First-principles data

compound, space group, case, measured, functional, remark, result
K2Al2SSe3, P3m1, -, -, SCAN, -, calculated smallest direct gap 0.186 eV
CoTiLa2O6, "Fm-3m, no. 225", at 16 GPa, -, DFT-PBEsol, -, magnetization M 0.10 Bohr magnetons per atom
α-Mg2SiO4, -, -3% uniaxial strain along [100], -, DFT-PBEsol, -, distance from Mg to its farthest first-shell neighbor 2.202 angstrom; average transverse strain 0.671 %
NaLiTa2O6, Cmmm, -, -, DFT-PBEsol, without LO-TO splitting, top zone-centre optical mode 904 1/cm
MgS, P63mc, at 3 GPa, "MgS (halite structure, Fm-3m) at ambient pressure: refractive index = 2.27 (at 589 nm); MgS (rock salt, Fm-3m) at ambient pressure: electronic permittivity = 5.1", DFT-PBEsol, -, lowest optical-branch frequency at the BZ center (negative for an imaginary mode) 31.27 1/cm; ⟨ε∞⟩ 4.133; n∞ (orientational average) 2.033; refractive index difference ne − no 0.007
CuKH3, "Pm-3m, no. 221", -, -, DFT-PBEsol, -, cell volume per atom 9.9 Å³/atom
Ge3Sn, P-4m2, -, -, PET-MAD-S 1.6 (machine-learned potential), -, formation energy per atom 0.04 eV/atom
body-centered cubic Ti, -, -, "bulk modulus = 89.6 GPa (β, adiabatic, just above the transformation temperature to the β-phase)", PET-OMat-S (machine-learned potential), doubtful: the cell is unstable against strain in DFT, K0 94 GPa